A substitutional Hf impurity at the Sc site (14-fold site) in Mg₄Sc₃Ag in P4/mmm (1 out of 12) was studied in AM05 (remark: doubtful: it includes the strain energy of another functional's geometry), where its substitutional energy equals 0.62 eV.